Formula  Symmetry  System  experimental value  Theory  Remark  Result
orthorhombic Ge1 Ta2 Te1(010) surface  Imm2, No. 44  film 3.6 angstroms in thickness  -  DFT (PBEsol)  -  mean distance to the closest neighbouring atom 2.601 Å; vertical distance between the film's topmost and bottommost nuclei 4.560 Å; min. internuclear distance 2.507 Å
orthorhombic Ge2 Si3 Sn1  Imm2, No. 44  -  -  DFT (PBE)  -  lowest zone-centre optic mode frequency (negative when imaginary) 63.28 cm-1
rhombohedral ordered AlAs0.5Sb0.5  R3m, No. 160  -  -  DFT (PBE)  -  direction-averaged hole mass mh (harmonic mean) 0.198 m_e
tetragonal Ge2 Ir1 Ni1 Pd2  P-4m2, No. 115  -  -  DFT (PBE)  doubtful: it includes the strain energy of another functional's geometry  ΔEf -0.32 eV atom⁻¹
tetragonal STO(100) surface  I4/mcm, No. 140  film 11.1 angstroms in thickness  SrTiO3 (Pm-3m): electron affinity 3.9 eV  DFT (PBE)  -  electron affinity (EA) 3.64 eV
zabuyelite (lithium carbonate)  C2/c, No. 15  (001)-oriented surface, film 5.8 angstroms in thickness  -  DFT (PBEsol)  doubtful: it includes the strain energy of another functional's geometry  surface energy σ 0.30 J m-2
cubic ordered Ta3Sn0.5Ge0.5  Pm-3, No. 200  -  -  DFT (PBEsol)  -  a-axis lattice constant 5.195 Å
monoclinic Al4 As2 P1 Sb1(010) surface  Cm, No. 8  film 8.1 angstroms in thickness  -  DFT-LDA  -  electron affinity (EA) 4.51 eV